First-principles data

According to rev-vdW-DF2, a 2D form of Ti₂Te₂P [R-3m] (1L) has a ΔEf of -0.89 eV/atom.

According to PBE+D3(BJ), La₂PI₂ [P-3m1] has a ΔEf of -1.79 eV/atom.

At the DFT (r2SCAN) level, Fe₄Pt₄Ni₃Pd [P1] (remark: doubtful: it includes the strain energy of another functional's geometry) shows a ΔEf of -0.20 eV/atom.

At the DFT (PBEsol) level, YScAl3N5 [Cm] shows a ΔEf of -1.42 eV/atom.

At the DFT (PBE) level, TiNiSi [P4/nmm] shows a ΔEf of -0.77 eV/atom.

At the PBE+D3(BJ) level, a 2D form of GaSBr [Pmmn] (1L) shows a ΔEf of -0.75 eV/atom.

According to DFT (PBE), double perovskite barium yttrium niobate has a ΔEf of -3.10 eV/atom.

According to DFT (r2SCAN), Ge₃Si₅C₅Sn₃ [Pm] has a ΔEf of 0.41 eV/atom.

At the DFT (LDA) level, ScLaBiAlO₆ [R3] shows a ΔEf of -3.22 eV/atom.

At the DFT (LDA) level, Bi2Sb2Se3Te3 [Cm] (remark: doubtful: it relaxed to a cell whose proportions differ from the given one's by over 8%) shows a ΔEf of -0.23 eV/atom.

At the vdW-DF-cx level, TiMoSi₂ [P2₁/m] (remark: doubtful: it includes the strain energy of another functional's geometry) shows a ΔEf of -0.55 eV/atom.

At the DFT (r2SCAN) level, ordered Hf₀.₂₅Zr₀.₇₅Mn₂ [P3m1] (remark: doubtful: it includes the strain energy of another functional's geometry) shows a ΔEf of 0.02 eV/atom.

According to DFT (LDA), In2Ga2S3Te [Cm] (remark: doubtful: it includes the strain energy of another functional's geometry) has a ΔEf of -0.55 eV/atom.

According to DFT (r2SCAN), Pt₃NiAl₆ [P3m1] has a ΔEf of -0.96 eV/atom.

At the PBE+D3(BJ) level, Sn₂SiGe₃ [Cm] (remark: doubtful: it includes the strain energy of another functional's geometry) shows a ΔEf of 0.07 eV/atom.

According to PBEsol+D3(BJ), rock-salt MgS [Fm-3m] (remark: doubtful: it includes the strain energy of another functional's geometry) has a ΔEf of -1.64 eV/atom. In experiments on it, the formation enthalpy is -346 kJ/mol, or -1.793 eV/atom (298.15 K).

According to DFT (PBE), W₂MoSiGe₅ [C2] has a ΔEf of 0.02 eV/atom.

At the DFT (PBEsol) level, RuMnO₄ [Cmmm] (remark: doubtful) shows a ΔEf of -1.45 eV/atom.

At the DFT (PBE) level, Na₃LiSb₂Nb₂O₁₂ [R3] shows a ΔEf of -2.01 eV/atom.

According to PET-OMAD-S (machine-learned potential), a 2D form of ordered Zr₀.₅Ti₀.₅Se₂ [P2/m] (1L) (remark: doubtful: it includes the strain energy of another functional's geometry) has a ΔEf of -1.20 eV/atom.

According to DFT (PBEsol), Mg2Cd2Zn3HgTe8 [Cm] has a ΔEf of -0.39 eV/atom.

At the DFT (PBEsol) level, Sr3Fe2O5 [Immm] shows a ΔEf of -2.18 eV/atom.

At the r2SCAN+D4 level, a 2D form of Bi₂InSbS₂Te₄ [Pm] (1L) (remark: doubtful: it includes the strain energy of another functional's geometry) shows a ΔEf of -0.31 eV/atom.

At the RPBE level, tripotassium phosphide [P6₃/mmc] (remark: doubtful: it includes the strain energy of another functional's geometry) shows a ΔEf of -0.13 eV/atom.